1. Ti3NbMn2 (P4/mmm): DFT (r2SCAN) magnetic polarization J 0.12 T, degree of spin polarisation at the Fermi energy -45 %
2. Cs2LiNpBr6 (Fm-3m): r2SCAN+U magnetic polarization J 0.13 T
3. Cu2 Fe1 Ni9 (P4/mmm): DFT (r2SCAN) magnetic polarization J 0.80 T, degree of spin polarisation at the Fermi energy -56 %
4. Ag4 Cu3 F12 Rb1 (Im-3): DFT (r2SCAN) magnetic polarization J 0.16 T, degree of spin polarisation at the Fermi energy -97 %
5. Co5Si (Cmmm): DFT (r2SCAN) magnetic polarization J 1.52 T, degree of spin polarisation at the Fermi energy -59 %
6. Ti12TaSn3 (Pmmm): DFT (r2SCAN) magnetic polarization J 0.22 T, degree of spin polarisation at the Fermi energy 24 %
7. Cl6 Cs1 Nb1 Tl1 (C2/c): r2SCAN+rVV10 magnetic polarization J 0.040 T
8. C2 Sc3 Zn1 (P63/mmc): DFT (r2SCAN) magnetic polarization J 0.038 T, degree of spin polarisation at the Fermi energy 69 %
9. Eu1 I8 K6 (Fm-3m): r2SCAN+rVV10 magnetic polarization J 0.12 T
10. C3 W1 Y3 (Cmcm): DFT (r2SCAN) magnetic polarization J 0.048 T, degree of spin polarisation at the Fermi energy 18 %
11. Fe5 La1 P3 (Cmcm): DFT (r2SCAN) magnetic polarization J 1.12 T, degree of spin polarisation at the Fermi energy -17 %
12. Fe10O9F11 (P1): r2SCAN+U magnetic polarization J 0.035 T
13. Co8 Hf3 Nb1 (R3m): DFT (r2SCAN) magnetic polarization J 0.67 T, degree of spin polarisation at the Fermi energy 29 %
14. CH3CeO7S (P41): r2SCAN+U magnetic polarization J 0.081 T
15. Mn3 Se4 Te2 (P3m1): r2SCAN+rVV10 magnetic polarization J 0.53 T, degree of spin polarisation at the Fermi energy 67 %
16. Al2 Fe1 Rh4 Zn1 (P4/mmm): DFT (r2SCAN) magnetic polarization J 0.50 T, degree of spin polarisation at the Fermi energy -10 %
17. CaFe5As3 (P21/m): DFT (r2SCAN) magnetic polarization J 0.31 T, degree of spin polarisation at the Fermi energy 15 %
18. C1 Cl2 Gd1 Sc1 (P3m1): r2SCAN+rVV10 magnetic polarization J 0.81 T
19. Co5 Mn1 (C2/m): DFT (r2SCAN) magnetic polarization J 2.20 T, degree of spin polarisation at the Fermi energy -63 %
20. Al3 Mg1 Sc5 (P63/mcm): DFT (r2SCAN) magnetic polarization J 0.076 T, degree of spin polarisation at the Fermi energy 49 %
21. Ti3MnCo4 (R-3m): DFT (r2SCAN) magnetic polarization J 0.77 T, degree of spin polarisation at the Fermi energy 65 %
22. Co6 Fe1 Si3 (P21/m): DFT (r2SCAN) magnetic polarization J 1.10 T, degree of spin polarisation at the Fermi energy 49 %
23. Co6 Nb5 Ti1 (Immm): DFT (r2SCAN) magnetic polarization J 0.71 T, degree of spin polarisation at the Fermi energy 45 %
24. C20H14CuN10O14S4 (P-1): r2SCAN+rVV10 magnetic polarization J 0.016 T